hybrid DFT (HSE06) gives RuAsTe (P2$_{1}$/c, #14) a calculated band gap of 0.74 eV.

r2SCAN+rVV10 gives C$_{12}$H$_{8}$Hg$_{2}$I$_{4}$N$_{6}$ (P$\bar{1}$, #2) a hole mass (at 12° from the normal to the ac plane) of 0.84 m_e, a hole mass (at 16° from [101]) of 4.2 m_e and a hole mass (at 8° from [10−1]) of 7.5 m_e.

DFT (r2SCAN) predicts that NiRh$_{4}$ (Immm, #71) has a wavelength (dip in reflectance) of 410 nm and a reflectance (dip in reflectance) of 73 %.

r2SCAN+rVV10 shifted to the HSE06 gap predicts that Fr$_{2}$Cd$_{2}$Te$_{2}$S (C2/m, #12) has a refractive index at long wavelengths of 2.34, an electronic permittivity of 5.46, a refractive index at 589 nm of 2.57, a birefringence at long wavelengths of 0.095, a birefringence at 589 nm of 0.178 and an onset of direct absorption at 1 per μm of 2.43 eV.

DFT (r2SCAN) predicts that Ti$_{2}$Ni$_{9}$Sn (P4/mmm, #123) has a field gradient Vzz (Ti) of 0.25 ×10²¹ V/m², a field gradient's asymmetry (Ti) of 0.00, a quadrupole coupling size (Ti) of 1.49 MHz, a highest NQR line (Ti) of 0.320 MHz, a field gradient Vzz (Sn) of 1.85 ×10²¹ V/m² and a field gradient's asymmetry (Sn) of 0.00.

hybrid DFT (HSE06) gives K2MnSnF6 (R-3) a calculated band gap of 4.10 eV.

DFT (r2SCAN) predicts that Ti6CuBi2 (P-62m) has a mean Bader basin volume (Ti) of 13.7 Å³, a mean Bader basin volume (Cu) of 21.8 Å³ and a mean Bader basin volume (Bi) of 31.9 Å³.

DFT (r2SCAN) gives Zr$_{2}$IrGa (P2$_{1}$/m, #11) a colour CIELAB (L*) of 76, a colour CIELAB (a*) of 1, a colour CIELAB (b*) of 4 and a colour CIELAB (C*) of 4.